According to PBEsol ΔSCF on r²SCAN+rVV10 geometries, a surface Cu atom (bonded to 9 Cu, and to Se of the adsorbate; 0.1 Å above the adsorbate-free surface's top heavy atom) beside intact adsorbed H2Se on bare Cu(111) slab (coverage 1.14 per nm²) (remark: its lab check passed, but had no case like this) has a core-level Cu 2p3/2 binding energy (from the Fermi level, calibrated to one measured line) of 932.79 eV and a core-level Cu 2p3/2 binding-energy shift (relative to the substrate's own line) of -0.02 eV.